Calculated properties

Q: What does SCAN give for a CaC₂(001) slab (space group I4/mmm) (15.8 Å thick)?
A: The electron affinity is 4.49 eV.

Task: estimate the DFT-PBEsol result for an ordered Na₀.₇₅Li₀.₂₅S(11-20) slab (space group P-6m2) (8.6 Å thick).
Answer: electron affinity 2.89 eV

Task: estimate the DFT (r2SCAN) result for a cubic BaCl₂(111) slab (8.4 Å thick).
Answer: electron affinity 1.30 eV

Q: What does PBE+D3(BJ) give for a two-dimensional (2D) nanosheet of ordered W₀.₅Mo₀.₅S₂ (space group Pmmn) (number of layers: 3)?
A: The electron affinity is 4.22 eV.